## Ca4ZnO5 [I4], temperature: 1500, phases: crystal
r2SCAN results
mean atomic volume of the crystalline phase from first-principles MD at 1500 K: 14.05 A^3/atom